{"formula": "PrV2O6(IO3)", "sg": "Pbcm", "xc": "r²SCAN", "centroid of the Pr-projected phonon DOS [cm^-1]": 133, "centroid of the V-projected phonon DOS [cm^-1]": 387, "centroid of the I-projected phonon DOS [cm^-1]": 204, "centroid of the O-projected phonon DOS [cm^-1]": 426}
{"formula": "CuSbS3", "sg": "R-3", "xc": "r²SCAN+rVV10", "centroid of the Cu-projected phonon DOS [cm^-1]": 143, "centroid of the Sb-projected phonon DOS [cm^-1]": 145, "centroid of the S-projected phonon DOS [cm^-1]": 256}
{"formula": "tetragonal Zn4Y8Ba5O21", "sg": "I4/m, no. 87", "xc": "r²SCAN", "centroid of the Ba-projected phonon DOS [cm^-1]": 102, "centroid of the Y-projected phonon DOS [cm^-1]": 198, "centroid of the Zn-projected phonon DOS [cm^-1]": 193, "centroid of the O-projected phonon DOS [cm^-1]": 366}
{"formula": "orthorhombic Pd2Y5Er2Te2", "sg": "Imm2, no. 44", "xc": "r²SCAN", "centroid of the Er-projected phonon DOS [cm^-1]": 85, "centroid of the Y-projected phonon DOS [cm^-1]": 119, "centroid of the Pd-projected phonon DOS [cm^-1]": 93, "centroid of the Te-projected phonon DOS [cm^-1]": 107}
{"formula": "trigonal Mn2SrF6", "sg": "P-31m, no. 162", "xc": "r²SCAN+U", "centroid of the Sr-projected phonon DOS [cm^-1]": 135, "centroid of the Mn-projected phonon DOS [cm^-1]": 205, "centroid of the F-projected phonon DOS [cm^-1]": 250}
{"formula": "orthorhombic Ni2Sc3Si3", "sg": "Cmcm, no. 63", "xc": "r²SCAN", "centroid of the Sc-projected phonon DOS [cm^-1]": 209, "centroid of the Ni-projected phonon DOS [cm^-1]": 178, "centroid of the Si-projected phonon DOS [cm^-1]": 298}
{"formula": "monoclinic Sn2BaO3", "sg": "C2, no. 5", "xc": "r²SCAN", "centroid of the Ba-projected phonon DOS [cm^-1]": 94, "centroid of the Sn-projected phonon DOS [cm^-1]": 141, "centroid of the O-projected phonon DOS [cm^-1]": 365}
{"formula": "monoclinic Cr2Ag2GeS6", "sg": "C2/m, no. 12", "xc": "r²SCAN", "centroid of the Ag-projected phonon DOS [cm^-1]": 78, "centroid of the Cr-projected phonon DOS [cm^-1]": 239, "centroid of the Ge-projected phonon DOS [cm^-1]": 178, "centroid of the S-projected phonon DOS [cm^-1]": 275}